rVV10 run on InScS3 in P21/m, 2D sheet, 2-layer finished: ionization energy = 6.49 eV
HSE03 run on ordered Mg0.25Cd0.75S0.5Se0.5 in R3m finished: calculated energy gap = 1.65 eV